Simulation summary

Compound & Symmetry & Case & Theory & Result \\
\hline
tetragonal zirconium dioxide & - & -4.5% biaxial strain parallel to (100), zero out-of-plane strain & DFT (PBE) & ⟨d$_{NN}$⟩ 2.073 Å; min. O–1NN distance 2.060 Å; maximum first-shell O–neighbour separation r$_{max}$ 2.100 Å \\
ordered W$_{0.25}$Mo$_{0.75}$Se$_{2}$ & Pmm2 & at the lattice parameters of WMo$_{3}$S$_{8}$ & r2SCAN+rVV10 & ⟨d$_{NN}$⟩ 2.495 Å; ⟨d⟩ from the Se site to its 3 NNs 2.495 Å \\
ordered Mg$_{0.75}$Zn$_{0.25}$S & C2/m & +2.4% biaxial strain parallel to (010), zero out-of-plane strain & r2SCAN meta-GGA & ⟨d$_{NN}$⟩ 2.593 Å; min. Zn–1NN distance 2.573 Å; maximum first-shell Zn–neighbour separation r$_{max}$ 2.645 Å \\
ordered Ge$_{0.75}$Si$_{0.25}$ & P3m1 & -2.25% biaxial strain parallel to (0001), zero out-of-plane strain & DFT (PBEsol) & ⟨d$_{NN}$⟩ 2.388 Å; min. Ge–1NN distance 2.385 Å; maximum first-shell Ge–neighbour separation r$_{max}$ 2.445 Å \\
Sn4S5Te2Se & - & sheet, +1% biaxial strain in its plane & DFT (PBE) & ⟨d$_{NN}$⟩ 2.677 Å; thickness t measured between outermost atomic centres 3.542 Å; min. S–1NN distance 2.594 Å; maximum first-shell S–neighbour separation r$_{max}$ 2.666 Å \\
ordered Ge$_{0.5}$Si$_{0.5}$C & P3m1 & at the lattice parameters of SnSiC$_{2}$ & DFT (PBEsol) & ⟨d$_{NN}$⟩ 2.017 Å; ⟨d⟩ from the Ge site to its 4 NNs 2.065 Å \\
TiHfCN & P4/mmm & +2.25% biaxial strain in the (001) plane, other dimensions held & DFT (PBE) & ⟨d$_{NN}$⟩ 2.246 Å; min. Ti–1NN distance 2.246 Å; maximum first-shell Ti–neighbour separation r$_{max}$ 2.268 Å \\
ordered W$_{0.75}$Mo$_{0.25}$O$_{3}$ & P4/mmm & +2% biaxial strain parallel to (110), zero out-of-plane strain & DFT-LDA & ⟨d$_{NN}$⟩ 1.915 Å; min. O–1NN distance 1.907 Å; maximum first-shell O–neighbour separation r$_{max}$ 1.931 Å \\